Simulation summary

rev-vdW-DF2 predicts that the reaction HI* → H* + I* on Ru(0001) precovered with 1.3 dmbd per nm² (1.59 nm² cell, dmbd: 2,3-dimethylbutadiene) has a length of the breaking I-H bond in the transition state of 1.79 angstrom, a ν_imag of the transition state (magnitude, slab frozen) of 622 cm-1, a q_ads(TS), net Bader charge of -0.01 e and a ZPE difference between transition state and initial state of -0.03 eV. rev-vdW-DF2 predicts that HI* → H* + I* on CoAl(110) (Al/Co-terminated) with 3.3 I/nm² preadsorbed (surface cell area 0.91 nm²) (remark: the saddle is mainly another motion than the bond's breaking) has a length of the breaking I-H bond in the transition state of 1.68 angstrom, a ν_imag of the transition state (magnitude, slab frozen) of 32 cm-1, a q_ads(TS), net Bader charge of 0.07 e and a ZPE difference between transition state and initial state of -0.01 eV. rev-vdW-DF2 predicts that the reaction HI* → H* + I* on Si-terminated Mo₃Si(110) precovered with 6.7 I per nm² (surface cell area 1.35 nm²) has a length of the breaking I-H bond in the transition state of 2.44 angstrom, a ν_imag of the transition state (magnitude, slab frozen) of 559 cm-1, a q_ads(TS), net Bader charge of -0.80 e and a ZPE difference between transition state and initial state of -0.03 eV.